triclinic Hf5CdSi4 [P1, triclinic], dopants close together by GGA-PBEsol → density of electronic states g(E) within roughly 0.4 eV on either side of the Fermi level 0.503 states/eV per atom